DFT results

Crystal  Space group  System  Theory  Remark  Result
trigonal W3NbSe5Te3  P3m1  +3% strain along the [0001] axis, no transverse cell relaxation  rVV10  -  N(E) within ~0.4 eV of EF 0.295 states/eV per atom; E(ε) − E(0) 3.116 meV atom⁻¹; applied uniaxial stress (σ > 0 for tension) 1.269 GPa
monoclinic Ge5Si7C4  Pm  external pressure of 5 GPa  TM  -  N(E) within ~0.4 eV of EF 0.098 states/eV per atom
orthorhombic Ti2P  Pnma  in the V2P lattice  r2SCAN  -  N(E) within ~0.4 eV of EF 0.647 states/eV per atom
trigonal GePb2  P-3m1  -  PBEsol  -  N(E) within ~0.4 eV of EF 0.506 states/eV per atom
monoclinic Ti6C5S  C2/m  external pressure of 3 GPa  PBEsol  -  N(E) within ~0.4 eV of EF 0.298 states/eV per atom
trigonal NbScN2  P-3m1  -  LDA  -  N(E) within ~0.4 eV of EF 0.203 states/eV per atom
monoclinic Al6Ga2N4Sb3As  Cm  -  mBEEF  -  N(E) within ~0.4 eV of EF 0.204 states/eV per atom
orthorhombic RuHf11  Immm  (010) in-plane biaxial strain of -2.4%  r2SCAN  -  N(E) within ~0.4 eV of EF 0.976 states/eV per atom; half-trace of the in-plane stress tensor (compression negative) -2.548 GPa
tetragonal SnCd2La5  I4/mcm  (001) in-plane biaxial strain of -3.6%  r2SCAN+D3(BJ)-ATM+SOC  -  N(E) within ~0.4 eV of EF 1.308 states/eV per atom
Cs3RbIr2Cl2Br10  Pmm2  -  PBEsol  -  N(E) within ~0.4 eV of EF 0.677 states/eV per atom; spin polarisation near the Fermi level -27.51 %; maximum local spin moment 0.562 Bohr magnetons
tetragonal Fe2Pb3O4Cl2  I4/mmm  -  LDA  -  N(E) within ~0.4 eV of EF 0.480 states/eV per atom; spin polarisation near the Fermi level -74.34 %; maximum local spin moment 3.035 Bohr magnetons
rock-salt BiLu  Fm-3m  -  vdW-DF2  -  N(E) within ~0.4 eV of EF 0.150 states/eV per atom
hexagonal NbS2  P6_3/mmc  -  r2SCAN  -  N(E) within ~0.4 eV of EF 0.573 states/eV per atom
In3Se3S  R-3m  -  PBEsol+SOC  -  N(E) within ~0.4 eV of EF 0.326 states/eV per atom
HfGa2-type Al2Ti  -  (001) in-plane biaxial strain of -0.75%  LAK  -  N(E) within ~0.4 eV of EF 0.399 states/eV per atom
trigonal Ti2CN  P-3m1  P-3m1 atomic arrangement with 33% mixed pairs  LDA  -  N(E) within ~0.4 eV of EF 0.331 states/eV per atom
tetragonal Ga2CoMgSr  P4/mmm  in the ferromagnetic phase  mBEEF  doubtful: the average over energy may be far from the value at the Fermi level itself, and can even change the other way  N(E) within ~0.4 eV of EF 0.389 states/eV per atom
tetragonal Ni2SrGe2  I4/mmm  -  rVV10  -  N(E) within ~0.4 eV of EF 0.685 states/eV per atom
Ag3Mn3VS8  R-3m  -  BEEF-vdW  -  N(E) within ~0.4 eV of EF 0.537 states/eV per atom; spin polarisation near the Fermi level 24.61 %; maximum local spin moment 3.355 Bohr magnetons
Zr7TiSi8  Cm  -  r2SCAN  -  N(E) within ~0.4 eV of EF 0.299 states/eV per atom
trigonal CrW2TiN4  P3m1  P3m1 atomic arrangement with 9% mixed pairs  v2-sregTM  -  N(E) within ~0.4 eV of EF 0.554 states/eV per atom
orthorhombic BiSnIn  Pnma  (010) in-plane biaxial strain of +0.5%  AM05  -  N(E) within ~0.4 eV of EF 0.535 states/eV per atom
Sc2W2BC2  P1  +1.6% biaxial strain in the (001) plane  r2SCAN+SOC  -  N(E) within ~0.4 eV of EF 0.410 states/eV per atom
tetragonal Sn2Ru  I4/mcm  -  r2SCAN-L  -  N(E) within ~0.4 eV of EF 0.680 states/eV per atom